## gas-phase dissociative electron attachment e⁻ + Se(OEt) → Se⁻ + OEt
r²SCAN-D4//ωB97X-D3(BJ) results
remark: not checked against measurements; a structure keeps a stray imaginary mode
0 K thermochemical threshold energy: 0.27 eV